{"formula": "ZB gallium arsenide", "expt.": "bulk modulus = 75.3 GPa (293 K)", "xc": "DFT (PBE)", "bulk modulus [GPa]": 63}
{"formula": "ordered Hg0.5Cd0.5Se0.5Te0.5", "sg": "Pmm2", "xc": "DFT (PBE)", "lowest optical phonon at the zone centre (negative if imaginary) [cm⁻¹]": 24.01}
{"formula": "Sc4Al3N7", "sg": "R-3m", "case": "-1% biaxial strain in the (0001) plane", "xc": "r2SCAN meta-GGA", "hole mass (harmonic mean over directions) [m_e]": 0.450, "energy relative to the unstrained cell [meV/atom]": 3.886, "mean in-plane stress, positive in tension [GPa]": -5.931}
{"formula": "HfTiO4", "sg": "Pmn21", "case": "+1.5% biaxial strain in the (001) plane", "expt.": "HfTiO4 (orthorhombic, Pbcn): optical gap = 3.42 eV (nanostructure, nanocrystalline sputtered film, allowed indirect transition, optical transmission)", "xc": "DFT (PBE)", "calculated band gap [eV]": 3.31}
{"formula": "NiCuSe2S2", "sg": "P2/m", "case": "+1% uniaxial strain parallel to [001]", "xc": "DFT (PBEsol)", "density of states within about 0.2 eV of the Fermi level [states/eV per atom]": 0.543, "energy relative to the unstrained cell [meV/atom]": 0.317, "uniaxial stress, positive in tension [GPa]": 0.667}
{"formula": "HfSnO4", "sg": "Cmmm", "case": "ε_biax = +0.8% in the (001) plane", "xc": "DFT (PBEsol)", "lowest optical phonon at the zone centre (negative if imaginary) [cm⁻¹]": 119.8}
{"formula": "WSSe", "case": "isolated sheet, uniaxial ε = +0.75% along the shortest lattice translation", "xc": "r2SCAN meta-GGA", "remark": "doubtful", "electron affinity [eV]": 3.34}
{"formula": "Ga2AlSb3", "sg": "I-4m2", "xc": "r2SCAN+D3(BJ)", "mean electron mass [m_e]": 0.07}
{"formula": "HfMoVC2", "sg": "R3m", "xc": "PET-OMat-S (machine-learned potential)", "bulk modulus [GPa]": 220}
{"formula": "Ba3ZrTi2O9", "sg": "Amm2", "case": "-1% biaxial strain in the (001) plane", "xc": "r2SCAN meta-GGA", "mean electron mass [m_e]": 0.70}
{"formula": "rubidium hydroxide", "sg": "P2_1/m", "xc": "HSE06 hybrid DFT", "calculated smallest direct gap [eV]": 5.059}
{"formula": "Y2ScInN4", "sg": "R3m", "xc": "SevenNet-l3i5 (machine-learned potential)", "energy of formation [eV/atom]": -1.27}